Computed values

H/Si(111) at a coverage of one H on every top-layer Si atom, etch step (*Si)3SiH + I(g) → (*Si)3Si• + HI(g) (I• taking H), 1.15 nm² surface cell by HSE06-D3(BJ)//r2SCAN+rVV10 with a ωB97M-V cluster correction (remark: r2SCAN+rVV10 missed its lab check on barriers; semilocal DFT tends to lower or remove radicals' barriers; the saddle may be that of another motion) → activation barrier relative to the adsorbed reactants 0.31 eV, overall E<sub>a</sub> (max. rise from any state to a later one, incl. desorption) 0.53 eV
a-InGaZnO (In:Ga:Zn = 1:3:6), O atom (bonded to 1 Ga and 2 Zn; 3.68 Å from the defect) at interstitial H (charge +1; as a hydroxyl; nearest metals Zn at 2.5 Å, Zn at 2.7 Å, In at 2.7 Å, Zn at 2.7 Å and Ga at 2.8 Å) by HSE06 on r2SCAN geometries (remark: such values missed their lab check; a learned potential made the glass; includes a lasting rearrangement of the glass) → ¹⁷O NMR quadrupolar coupling parameter C_Q 3.57 MHz
polar orthorhombic (Pca21) Hf0.5Zr0.5O2 with Si on 6.25% of the cation sites, clamped to the polar phase's (111) plane at -2% biaxial strain, in its own lowest orientation, one quasi-random Hf15Zr15Si2O64 cell by r2SCAN+rVV10 (remark: not checked against measurements) → energy relative to the polar orthorhombic Pca2_1 film 0.0 meV per formula unit
HfCl<sub>4</sub> adsorbed at the hydroxylated (001) surface of anatase TiO<sub>2</sub>, with a terminal OH density of 4.7 nm⁻², not dissociated, surface concentration 0.78E14 cm-2 by rev-vdW-DF2//r2SCAN+rVV10 (remark: not checked against measurements; the real surface's reconstruction is left out) → E<sub>ad</sub> (negative values indicate attraction to the surface) -0.96 eV
the gas-phase dissociative ionization e⁻ + LaH → La + H⁺ + 2 e⁻ by ωB97M-V//ωB97X-D3(BJ) (remark: not checked against measurements; includes a large, rough spin-orbit shift; spin-contaminated; an atom's spin-orbit lowering may be too small) → thermochemical threshold at 0 K 16.14 eV
β-Si3N4(0001) with 6.0 F and 6.0 NH per nm², ligand transfer F* + Si(CH3)4 → CH3* + SiF(CH3)3, which hands CH3 to a top Si atom (originally bonded to 3 N and 1 F), 1.50 nm² cell by transition-state theory on ωB97M-V//r2SCAN+rVV10 (remark: r2SCAN+rVV10 missed its lab check on barriers; a lower path may exist) → log10 of the kinetic constant in s⁻¹ for the adsorbed molecule passing over the barrier at 150 °C -28.1, log10 of the kinetic constant in s⁻¹ for the adsorbed molecule passing over the barrier at 250 °C -20.4, log10 of the kinetic constant in s⁻¹ for the adsorbed molecule passing over the barrier at 350 °C -15.1
reaction AlH2(Cp)* → AlH2* + (Cp)* on Al-terminated θ-CuAl2(001) by harmonic transition-state theory on r2SCAN+rVV10//rev-vdW-DF2 (remark: the same calculation in rev-vdW-DF2 missed its lab check on barriers) → log10 k<sub>fwd</sub> (s⁻¹) at 200 °C 8.0, log10 k<sub>fwd</sub> (s⁻¹) at 300 °C 8.5, log10 k<sub>fwd</sub> (s⁻¹) at 400 °C 8.9, log₁₀(k_−1/s⁻¹), reverse step, per site with θ = 1 for each reacting adsorbate, T = 300 °C 8.4, log10 of the reactive uptake coefficient per gas-surface collision at T = 300 °C 0.0
ferroelectric t-PbTiO<sub>3</sub>(001) (P4mm) between (001)-oriented aluminum plates with no voltage across them, 17 cation planes thick, ending in PbO, fcc Al strained to fit the film, abrupt single-domain model by PBEsol on r2SCAN+rVV10 geometries (remark: the same calculation in r2SCAN+rVV10 missed its lab check; sensitive to the k-mesh; a band edge is near the Fermi level in r2SCAN+rVV10, so carriers may spill into the film; includes any change in the interface's bonding) → ΔΦ<sub>B</sub> for electrons (P away from electrode − P toward electrode) 0.36 eV
pseudomorphic Ir/Rh(111) by DFT-PBEsol (remark: the same calculation in r2SCAN+rVV10 missed its lab check on wetting) → energy per atom to add ML 1, referenced to strain-free bulk metal (negative if wetting) 0.04 eV, ΔE per atom for adding monolayer 2 from unstrained bulk metal 0.02 eV, ΔE per atom for adding monolayer 3 from unstrained bulk metal 0.00 eV, γ(1 ML/substrate) − γ(bare substrate), with μ<sub>metal</sub> = E<sub>bulk</sub> 0.09 J m-2, cohesive energy per atom of the first monolayer on the substrate, including film–substrate bonding, vs. free atoms (positive = bound) 8.34 eV, energy per atom to bury the first monolayer beneath the top substrate layer -0.07 eV
α-cristobalite SiO<sub>2</sub>(101) surface with 4.9 single silanols/nm², etch step (*O)3Si(SH) + HF(g) + H2O(g) → (*O)2SiF(SH) + *OH + H2O(g) (HF breaking the Si-O back bond, with H2O as the proton's relay), 1.63 nm² surface cell by HSE06-D3(BJ)//r2SCAN+rVV10 with a CCSD(T) cluster correction (remark: not checked against measurements) → total adsorption energy of the two co-adsorbed reactants (negative for exothermic adsorption) -1.19 eV, reaction energy from separated reactants to separated products 0.54 eV, E(adsorbed products) − E(separated reactants) 0.06 eV
gas-phase reaction CoHCl → Co + HCl by ωB97M(2)//PBE0-D3(BJ) (remark: not checked against measurements) → ΔrH(298 K) 187.3 kJ/mol
thermal ALD cycle [RuCl2(CO)3]2/purge/O2/purge/NH3/purge for Ru growth on Ru(0001), doses: 10 Pa for 2 s then 100 Pa for 10 s then 100 Pa for 10 s, with 5 s purges by a mean-field microkinetic model on r2SCAN+rVV10//rev-vdW-DF2 (worse than guessing on published processes) (remark: this model missed its lab check; the model has no sink for the precursor's carbon, so any that stays limits growth; no growth of Ru, with solid RuO2 favoured; that may be false, as this functional puts deposition too far uphill) → net growth per cycle of ruthenium at a deposition temperature of 100 °C 0.00 atoms/nm², net growth per cycle of ruthenium at a deposition temperature of 200 °C 0.00 atoms/nm², net growth per cycle of ruthenium at a deposition temperature of 300 °C 0.00 atoms/nm²
non-crystalline In-Ga oxide of metal composition In:Ga = 1:1, O atom (bonded to 3 In and 1 Ga; 3.48 Å from the defect) at an O vacancy (charge 0; the missing O was bonded to 1 In and 2 Ga; nearest metals Ga at 1.5 Å, Ga at 1.6 Å, In at 2.3 Å, In at 3.5 Å and Ga at 3.6 Å) by HSE06 on r2SCAN geometries (remark: such values missed their lab check; a learned potential made the glass; includes a lasting rearrangement of the glass) → ¹⁷O NMR quadrupolar coupling parameter C_Q -2.43 MHz
neutral Se atom interacting with a neutral Sb atom in vacuum, lowest state found, a positive value means Sb is the positive end of the dipole by scalar-relativistic r2SCAN → dipole moment at R = 0.3 Å -2.36 D, dipole moment at R = 0.35 Å -3.92 D, dipole moment at R = 0.4 Å -4.27 D, dipole moment at R = 0.45 Å -2.91 D, dipole moment at R = 0.5 Å -3.75 D, dipole moment at R = 0.6 Å -1.15 D
bixbyite indium sesquioxide, Si replacing In complexed with interstitial O, charge +2, spin 1/2, on the In site with 6 O at a mean 2.19 Å, about C1 symmetry, nucleus: O with 1 O at 1.32 Å and 1 Si at 1.87 Å, part of the defect and with the most spin by PBEsol on HSE06 geometries → isotropic hyperfine interaction with the oxygen-17 nucleus -21.4 MHz, anisotropic part b of the ¹⁷O hyperfine interaction (A∥ = a<sub>iso</sub> + 2b) -74.2 MHz, Voronoi atomic spin population ρ 0.420 electrons
amorphous In-Zn oxide (In:Zn = 1:2), Zn atom (bonded to 4 O at 1.91 to 2.08 Å) (the lower in coupling of 2 such), defect-free, quenched sample 2 by r2SCAN with semicore states (remark: such values missed their lab check; a learned potential made the glass) → nuclear quadrupole coupling constant C_Q of ⁶⁷Zn -24.4 MHz
monoclinic ZrO2 (space group P21/c), Si on Zr's site, in its lowest form at each charge by DFT-HSE06 (remark: not checked against measurements) → acceptor ionization energy (0/-) 4.78 eV, linear pressure coefficient of ε(0/-1) − E<sub>VBM</sub> 8 meV/GPa, pressure coefficient of E<sub>C</sub> − ε(0/-1) -11 meV/GPa
elementary step CHCHO* + * → HCO* + CH* on Ni(111) by harmonic transition-state theory on rev-vdW-DF2 (remark: this method missed its lab check on barriers) → log10 k<sub>fwd</sub> (s⁻¹) at 200 °C 4.8, log10 k<sub>fwd</sub> (s⁻¹) at 300 °C 6.2, log10 k<sub>fwd</sub> (s⁻¹) at 400 °C 7.2, log₁₀(k_−1/s⁻¹), reverse step, per site with θ = 1 for each reacting adsorbate, T = 300 °C 6.5
wurtzite aluminium nitride, interstitial Al, charge 0, spin 1/2, about Cs symmetry, nucleus: Al with 3 N at 1.85 to 2.00 Å and 6 Al at 2.30 to 2.57 Å, part of the defect, 2.3 Å from the atom with the most spin by PBEsol on HSE06 geometries (remark: the isotropic part lacks core polarization) → isotropic ²⁷Al HFCC 17.4 MHz, b(²⁷Al) = (A<sub>∥</sub> − A<sub>iso</sub>)/2 17.3 MHz
calcium-doped tetragonal ZrO<sub>2</sub> (space group P42/nmc) with Ca on 3.12% of its cation sites and compensating vacancies on 1.56% of its O sites, lattice-matched to the polar phase's (111) plane under 0% biaxial strain, own minimum-energy orientation, cation disorder from a single Zr<sub>31</sub>CaO<sub>63</sub> SQS by DFT-PBEsol (remark: the same calculation in r2SCAN+rVV10 missed its lab check) → mean strain-clamped static permittivity, electronic plus ionic 50.3, static relative permittivity perpendicular to the film plane, strain held fixed, 4-fold axis inclined about 55° to the normal 48.1, smallest principal component of the clamped static dielectric tensor 21.1, intermediate principal value of the clamped static dielectric tensor 63.8, maximum principal value of the clamped static dielectric tensor (constant strain) 65.9
neutral B atom interacting with a neutral Fe atom in vacuum, lowest electronic state found, unrestricted calculation by scalar-relativistic Hartree-Fock (remark: unlike r2SCAN's) → N<sub>α</sub> − N<sub>β</sub> at R = 0.8 Å 3, N<sub>α</sub> − N<sub>β</sub> at R = 0.9 Å 3, N<sub>α</sub> − N<sub>β</sub> at R = 1 Å 3, N<sub>α</sub> − N<sub>β</sub> at R = 1.1 Å 3, N<sub>α</sub> − N<sub>β</sub> at R = 1.2 Å 3, N<sub>α</sub> − N<sub>β</sub> at R = 1.3 Å 3
Si-doped InGaZnO<sub>4</sub> (R3m, 11.1% of Ga sites substituted, 1.4×10²¹ cm⁻³), crystalline, Ga and Zn in distinct layers, ordered neutral dopants, lattice constants fixed at pristine r2SCAN values, SOC neglected by LAK on r2SCAN geometries (remark: not checked against measurements) → E<sub>F</sub> − E<sub>C</sub> (undoped host with the same number of electrons in jellium) 1.312 eV
the aqueous cleavage of the Si-O bond of Si(OH)3-OSi(OH)3 (a cluster model of SiO2) by HF2⁻ with NH4⁺, 3 further explicit waters, etchant at 1 mol/L, its parts already together, associative path by PBE0-D3(BJ)/SMD//B3LYP-D4 (remark: this method missed its lab check; in ωB97M-V/SMD it lies below a neighboring minimum, so is no barrier from that side) → Gibbs free energy of TS2 (2 H transfers) relative to the separated reactants at 25 °C 28.3 kJ/mol
the reaction CCHCHCC(C)O* → CHCHCC(C)O* + C* on Ir(211) by harmonic transition-state theory on optB88-vdW//rev-vdW-DF2 (remark: the same calculation in rev-vdW-DF2 missed its lab check on barriers) → log10 k<sub>fwd</sub> (s⁻¹) at 200 °C 0.9, log10 k<sub>fwd</sub> (s⁻¹) at 300 °C 3.1, log10 k<sub>fwd</sub> (s⁻¹) at 400 °C 4.6, log₁₀(k_−1/s⁻¹), reverse step, per site with θ = 1 for each reacting adsorbate, T = 300 °C 2.6